Calculated properties

When tetragonal SnGe (I-4m2) is calculated with r²SCAN, the volume is 23 Å³ per atom.
We ran PBE+D3(BJ) on trigonal WTaS2Se2 (P3m1) and found that its volume is 19 Å³ per atom.